When C6H4Se4 (P21/c, monoclinic) is calculated with HSE06+D3, the calculated density is 2.889 g/cc, the mean NN distance is 1.346 Å, the unit-cell parameter a is 14.29 Å, the unit cell dimension b is 4.238 Å, the length of lattice vector c is 18.47 Å and the angle between the a and c axes of the conventional cell is 126.3 degrees.

When Pt5Ge (Cmmm, orthorhombic) is calculated with DFT-PBEsol, the cell volume per atom is 14.9 Å³/atom.

When FePt4Zn (P4/mmm, tetragonal) ((001) plane strained biaxially by -4.5%) is calculated with PET-OMat-S (machine-learned potential), the E_strained − E_unstrained is 48.51 meV per atom and the ⟨σ_∥⟩ (tension positive) is -13.96 GPa.

We ran DFT (r2SCAN) on LaHfSbO6 (P312, trigonal) ((11-20) plane strained biaxially by +1%) and found that its lowest photon energy hν with α ≥ 10 μm⁻¹ is 4.948 eV, its reflectance R at λ = 589 nm is 10.94 %, its 589 nm refractive index is 1.988, its imaginary refractive index (589 nm) is 0.000, its 193 nm refractive index is 2.297 and its imaginary refractive index (193 nm) is 0.475.

We ran MACE-MPA-0 (machine-learned potential) on AuCoS2 (R-3m, rhombohedral) and found that its cell volume per atom is 17.2 Å³/atom.

When Ho2CN2O2 (P-3m1) is calculated with MACE-MPA-0 (machine-learned potential), the cell volume per atom is 13.9 Å³/atom.

We ran r2SCAN+rVV10 on WMoAs2Br2 (P3m1, trigonal) ((0001) plane strained biaxially by +2%) and found that its calculated energy gap is 0.60 eV.

We ran MS2 on TiIrSi (P-62m) and found that its average DOS within approximately ±0.2 eV of the Fermi level is 0.600 states/eV per atom.

We ran PET-MAD-S 1.6 (machine-learned potential) on NbVSe5 (P4/nmm, tetragonal) and found that its lowest optical phonon frequency at Γ (imaginary shown as negative) is -37.87 cm-1.

We ran DFT (r2SCAN) on YAP (yttrium monoaluminate) (ε_biax = +1% in the (001) plane, all other strains zero) and found that its harmonic mean of the directional hole effective masses is 1.188 m0, its E_strained − E_unstrained is 2.685 meV per atom and its ⟨σ_∥⟩ (tension positive) is 4.601 GPa.

When yttrium oxide iodide (R-3m, rhombohedral) (ε_biax = +2.4% in the (0001) plane, all other strains zero) is calculated with HSE06+D3(BJ), the calculated minimum direct band gap is 3.558 eV.

When KInCl3 (R-3, rhombohedral) is calculated with N12 (remark: without LO-TO splitting), the highest Γ-point phonon frequency is 249 cm-1.